First-principles data

Q: What does r2SCAN give for a Mo_Ni substitutional defect at the Σ9 (221)[1-10] symmetric tilt GB in NiAl (CsCl type) (solute swapped for a Ni atom 2.8 Å from the plane of the boundary, one per 0.74 nm² of boundary area) (remark: not checked against measurements)?
A: The solute segregation energy, referenced to a substitutional site in bulk NiAl (negative values favour segregation) is 0.25 eV.